DFT results

- triclinic FeP<sub>3</sub>N<sub>6</sub> (space group P-1): r2SCAN+rVV10 calculated density 3.56 g/cm³, energy relative to competing phases -23 meV atom⁻¹, cohesion energy 4.87 eV per atom
- TiNb3Be2B6 (space group P6/mmm), (10-11) surface: r²SCAN E<sub>surf</sub> 3.5 J/m2